formula  symmetry  system  theory  mean distance to the closest neighbouring atom [Å]  z_max − z_min of the slab's atomic positions [Å]  smallest interatomic separation [Å]
Au5Ag4Ge  P4/mmm  (101) surface, 5.7 Å film  DFT-r2SCAN  2.773  5.714  2.646
(110) tetragonal Ti2Pd2InBi surface  I-42d  6.6 Å film  DFT-r2SCAN  2.631  4.963  2.529
(001) monoclinic Cs2PaF7 surface  C2/c  3.5 Å film  DFT-r2SCAN  2.303  4.122  2.089
InSbTe4  C2/m  (010) surface, 8.6 Å film  DFT-PBEsol  2.846  7.663  2.792